Computed values

- La2RhSi2 [C2/m]: r2SCAN ε2 at 3 eV excluding the intraband (Drude) term 13, ε2 at 5 eV excluding the intraband (Drude) term 8.7
- LaNi2Al [Pmma]: r2SCAN ε2 at 3 eV excluding the intraband (Drude) term 13, ε2 at 5 eV excluding the intraband (Drude) term 6.7
- V4WMo [F-43m]: r2SCAN ε2 at 0.5 eV excluding the intraband (Drude) term 27, ε2 at 0.75 eV excluding the intraband (Drude) term 46, ε2 at 1 eV excluding the intraband (Drude) term 42, ε2 at 1.25 eV excluding the intraband (Drude) term 38, ε2 at 1.5 eV excluding the intraband (Drude) term 40, ε2 at 2 eV excluding the intraband (Drude) term 44
- Y4BiTe3 [Cmmm]: r²SCAN+rVV10 ε2 at 0.5 eV excluding the intraband (Drude) term 11, ε2 at 0.75 eV excluding the intraband (Drude) term 3.1, ε2 at 1 eV excluding the intraband (Drude) term 2.0, ε2 at 1.25 eV excluding the intraband (Drude) term 1.7, ε2 at 1.5 eV excluding the intraband (Drude) term 1.9, ε2 at 2 eV excluding the intraband (Drude) term 3.5
- Sc3HfZn4 [P4/mmm]: r2SCAN ε2 at 3 eV excluding the intraband (Drude) term 13, ε2 at 5 eV excluding the intraband (Drude) term 6.2
- Y2Pd2Zn3 [C2/m]: r2SCAN ε2 at 3 eV excluding the intraband (Drude) term 7.5, ε2 at 5 eV excluding the intraband (Drude) term 6.2
- HfNiPtCu [I-4m2]: r2SCAN ε2 at 3 eV excluding the intraband (Drude) term 18, ε2 at 5 eV excluding the intraband (Drude) term 12
- Co3Ir [Imm2]: r2SCAN ε2 at 0.5 eV excluding the intraband (Drude) term 53, ε2 at 0.75 eV excluding the intraband (Drude) term 41, ε2 at 1 eV excluding the intraband (Drude) term 42, ε2 at 1.25 eV excluding the intraband (Drude) term 50, ε2 at 1.5 eV excluding the intraband (Drude) term 56, ε2 at 2 eV excluding the intraband (Drude) term 37